{"compound": "Co₂Fe₃V(PO₄)₆", "space_group": "P1, no. 1", "method": "r2SCAN+U", "number of 3d electrons per cobalt atom in filled states": 7.1, "DOS-weighted average of E − E_VBM over occupied Co 3d states [eV]": -2.53, "number of 3d electrons per iron atom in filled states": 5.6, "DOS-weighted average of E − E_VBM over occupied Fe 3d states [eV]": -5.76, "number of 3d electrons per vanadium atom in filled states": 2.8, "DOS-weighted average of E − E_VBM over occupied V 3d states [eV]": -4.64}
{"compound": "Sc3NiAu2Zn3", "space_group": "P-62m", "method": "DFT (r2SCAN)", "number of 3d electrons per zinc atom in filled states": 10, "occupied Zn 3d band centre relative to EF [eV]": -7.31}
{"compound": "Mg₅Sn₂", "space_group": "Cmcm, no. 63", "method": "DFT (r2SCAN)", "volume-normalised absorption cross-section of a small spherical particle in water over 400–700 nm [μm²/μm³]": 9.6, "volume-normalised absorption cross-section of a small spherical particle in water over 700–1350 nm [μm²/μm³]": 4.3}
{"compound": "C₂₈H₂₂CuN₄O₆", "space_group": "P1̄, no. 2", "method": "r2SCAN+rVV10 shifted to the HSE06 gap", "long-wavelength index of refraction": 1.85, "high-frequency dielectric constant": 3.44, "optical constant n at 589 nm": 1.96, "optical birefringence (λ → ∞)": 0.482, "Δn(589 nm)": 0.641, "optical absorption edge at 1 μm⁻¹ (direct transitions only) [eV]": 2.82}
{"compound": "Mg₂Ir₂Al₃", "space_group": "C2/m, no. 12", "method": "DFT (r2SCAN)", "ρλ along the worst axis [×10⁻¹⁶ Ω m²]": 23.2}
{"compound": "AgAu₄Zn₁₀", "space_group": "R3̄m, no. 166", "method": "DFT (r2SCAN)", "Im ε_inter at ħω = 0.5 eV": 48, "Im ε_inter at ħω = 0.75 eV": 27, "Im ε_inter at ħω = 1 eV": 25, "Im ε_inter at ħω = 1.25 eV": 15, "Im ε_inter at ħω = 1.5 eV": 8.5, "Im ε_inter at ħω = 2 eV": 6.2}
{"compound": "Li2BeBr4", "space_group": "I-42m", "method": "r2SCAN+rVV10", "average partial charge on lithium by Bader partitioning [e]": 0.90, "average partial charge on beryllium by Bader partitioning [e]": 1.69, "average partial charge on bromine by Bader partitioning [e]": -0.87}
{"compound": "NiIrZn₂", "space_group": "P4/mmm, no. 123", "method": "DFT (r2SCAN)", "D(EF) with spin-orbit interaction [per eV per atom]": 0.30, "cohesion energy calculated with SO coupling [eV/atom]": 3.72}
{"compound": "Cu4Au5Ge", "space_group": "P4/mmm", "method": "DFT (r2SCAN)", "ρλ along the worst axis [×10⁻¹⁶ Ω m²]": 11.7}
{"compound": "FeSbF₄", "space_group": "C2/m, no. 12", "method": "r2SCAN+U", "number of 3d electrons per iron atom in filled states": 6.1, "DOS-weighted average of E − E_VBM over occupied Fe 3d states [eV]": -4.42, "number of 5s electrons per antimony atom in filled states": 1.7, "DOS-weighted average of E − E_VBM over occupied Sb 5s states [eV]": -8.74, "number of 5p electrons per antimony atom in filled states": 1.8, "DOS-weighted average of E − E_VBM over occupied Sb 5p states [eV]": -4.59}
{"compound": "V2MoFe", "space_group": "P4/mmm", "method": "DFT (r2SCAN)", "zz component of the V electric-field-gradient tensor in its principal axis system [×10²¹ V/m²]": 0.96, "EFG asymmetry parameter η at the V site": 0.55, "magnitude of the V quadrupole coupling constant [MHz]": 1.20, "highest V NQR frequency [MHz]": 0.250, "zz component of the Mo electric-field-gradient tensor in its principal axis system [×10²¹ V/m²]": -5.80, "EFG asymmetry parameter η at the Mo site": 0.00}
{"compound": "NdMnAsO", "space_group": "P4/nmm, no. 129", "method": "r2SCAN shifted to the HSE06 gap", "remark": "4f levels left out", "calculated absorption onset relative to the band gap [eV]": 0.15, "optical absorption edge at 10 μm⁻¹ (direct transitions only) [eV]": 2.52, "direct absorption coefficient at 589 nm [per μm]": 6.4, "theoretical maximum power conversion efficiency of a 0.5 μm thick solar cell from direct absorption [%]": 25.0}
{"compound": "TmBe₁₃", "space_group": "Fm3̄c, no. 226", "method": "DFT (r2SCAN)", "reflectance at 450 nm [%]": 44, "reflectance at 550 nm [%]": 49, "reflectance at 633 nm [%]": 48, "reflectance at 650 nm [%]": 48}
{"compound": "Ta₂Pt₉Zn", "space_group": "P4/mmm, no. 123", "method": "DFT (r2SCAN)", "Im ε_inter at ħω = 3 eV": 28, "Im ε_inter at ħω = 5 eV": 8.4}
{"compound": "TlFePaO₅", "space_group": "P1̄, no. 2", "method": "r2SCAN+U", "average Bader volume of Tl [Å^3]": 23.6, "average Bader volume of Fe [Å^3]": 9.9, "average Bader volume of Pa [Å^3]": 15.8, "average Bader volume of O [Å^3]": 15.7}
{"compound": "CaMg4In5", "space_group": "P4/mmm", "method": "DFT (r2SCAN)", "spectral position of the reflectivity minimum [nm]": 450, "reflectance at the dip minimum [%]": 71}